DFT results

Cs2ZnCl2F3 in Cmmm | SevenNet-l3i5 (machine-learned potential) (remark: doubtful: the cell and its end members may not have kept one structure) | E_mix (ref. Cs2ZnF5 and Cs2ZnCl5, both P4/mmm): -53.54 meV/atom